Calculated properties

compound	symmetry	system	method	remark	result
Ba5Si2N6	P212121	(001) slab, outermost layer Ba, subsurface BaN, from the bulk band edges	HSE06	The ionisation energy lies outside the usual range, so it may be wrong	electron affinity -0.91 eV
chalcopyrite In0.5Ga0.5P	-	Mg replacing In	r²SCAN with HSE06 band edges	-	transition level above valence band (0/-1) 0.04 eV; transition level below conduction band (0/-1) 1.93 eV
Ag2SnSe3	Imm2	Sr replacing Ag, at the chemical potential limit most favorable to the defect	r²SCAN+rVV10 with HSE06 band edges	-	formation energy with Fermi level at valence band top (charge +1) 0.97 eV; formation energy with Fermi level at valence band top (charge 0) 1.02 eV
stillwellite-type BaBAsO5	-	(10-10) slab, outermost layer O, subsurface O and BaAs, from the bulk band edges	HSE06	-	ionization potential 8.15 eV
Sr4P2Se	Fd-3m	neutral P vacancy, μ_P at the P-rich limit	r²SCAN+rVV10	-	defect formation energy 3.38 eV
MgHgSn2P4	I-4	Al on Mg's site	r²SCAN+rVV10 with HSE06 band edges	-	transition level above valence band (+1/0) 1.34 eV; transition level below conduction band (+1/0) 0.01 eV
α-alumina	R-3c	pair made of Mg replacing Al and Ga replacing Al	HSE06	-	binding energy (positive if they attract) (Fermi level at the valence band's top) 0.05 eV; binding energy (positive if they attract) (Fermi level at mid-gap) 0.01 eV; binding energy (positive if they attract) (between neutral defects) 0.03 eV
berthierite (FeSb2S4)	-	(001) slab, outermost layer S, subsurface S and Fe	r2SCAN	-	outer atoms move out from slab middle (S) 0.06 Å